Calculated properties

With optB86b-vdW on r²SCAN geometries, we obtain for In interstitial migration in Si$_2$Ti in Cmcm (axes a < c < b) (remark: not checked against measurements; a lower, disordered structure isn't counted) an in-plane migration barrier, (010) plane of 1.98 eV, a barrier to long-range 3D migration of 2.34 eV and a formation energy of the highest transition state for In migration, referenced to bulk In of 7.71 eV. With GGA-PBEsol, we obtain for diffusion of the pair of substitutional W and a vacancy on Al sites along the Σ5 (310)[001] symmetric tilt grain boundary in CsCl-type RhAl (remark: not checked against measurements; not relaxed in its magnetic state) a [001] migration barrier of 1.95 eV, a migration barrier along the easiest direction, referenced to bulk of -1.74 eV and a migration barrier in the easiest direction minus the bulk's, plus the segregation energy of -3.04 eV.